DFT results

Formula, Symmetry, Case, Method, Remark, Result
MgSc5Ni3Au3, Imm2, -, PET-OMat-S (machine-learned potential), without LO-TO splitting, maximum zone-center phonon frequency (no LO-TO splitting) 255 1/cm
Hf3Zr2VN6, P3m1, +2% biaxial strain in the (0001) plane, HISS, -, electronic DOS in a window of about ±0.4 eV centered on the Fermi energy 0.256 states/eV per atom; energy relative to the unstrained structure 17.72 meV atom⁻¹; average in-plane stress (σ_xx + σ_yy)/2 (tensile > 0) 12.08 GPa
Sr2CrO3H, Immm, -, HSE06, not the ground state, largest single-site spin moment (m_max) 2.390 μB
P2OS2, C2/m, -, GW (G0W0 from PBEsol), -, computed energy gap 1.90 eV
Co3AgCu3, I4mm, -, r2SCAN, -, net magnetization 0.77 Bohr magnetons per atom
Hf3TiS8, R-3m, -, LDA, doubtful: it includes the strain energy of another functional's geometry, ΔH_f -1.61 eV/atom
Pb4CdS3Se2, I4/mmm, -1.2% uniaxial strain along [001], PBEsol, -, energy relative to the unstrained structure 1.635 meV atom⁻¹; uniaxial tensile stress (negative in compression) -1.653 GPa
CaScPb6, P4/mmm, -, PET-OMat-S (machine-learned potential), -, arithmetic mean of the Voigt and Reuss shear moduli 11.93 GPa; Hill-averaged Young's modulus 32.72 GPa; C11 57.98 GPa; C12 38.05 GPa; C13 34.22 GPa; C33 54.48 GPa